At the r2SCAN+rVV10 level, the reaction InMe3 → InMe2* + Me* (dissociative adsorption) on bare Cu2O(111) (simulation cell of area 1.24 nm²) (remark: the reference surface relaxed to a lower form; the surface rearranged as it relaxed) shows a saddle-point distance R(In···O) of the bond formed in the reaction of 2.28 Å, a saddle-point distance R(C···Cu) of the bond formed in the reaction of 2.04 Å, a TS bond length of the scissile In-C bond of 2.37 Å and a lower limit for the imaginary reaction-coordinate frequency of the activated complex of 271 cm-1.
At the PBEsol ΔSCF on r2SCAN+rVV10 geometries level, a surface Ru atom (bonded to H and 9 Ru, and to Si of the adsorbate; 1.2 Å below the adsorbate-free surface's top heavy atom) beside intact adsorbed SiH3(NEt2) on Ru(0001), with a quarter layer of O in hcp hollows (2×2) (coverage 0.99 per nm²) (remark: its lab check passed, but had no case like this; at best metastable, as a reacted form is lower) shows a Ru 3d5/2 binding energy (referenced to the Fermi level, calibrated to one measured line) of 279.62 eV and a Ru 3d5/2 chemical shift referenced to the substrate's own Ru 3d5/2 line of -0.37 eV.
At the B3LYP-D4/C-PCM level, the intermediate in the aqueous cleavage of the Si-O bond of SiH3-OH by OH⁻ (3 further explicit waters, etchant at 1 mol/L, associative path; at this point: adduct) shows a Si–O(leaving group) distance of 1.843 Å.
According to HSE06, an O atom (bonded to 2 Al at 1.83 to 1.85 Å and 2 In at 2.26 to 2.34 Å; 4.0 Å from the defect's centre; at the interface) at an O vacancy with 2 N in place of 2 O beside it (charge +4; 0.9 Å into the amorphous Al2O3 from the interface) in a stack of amorphous Al2O3 on bixbyite In2O3(001) (remark: one small model of the interface; includes a wider rearrangement of the stack; atoms move off their sites) has a q_IAO(O) in the ground state of -0.87 e.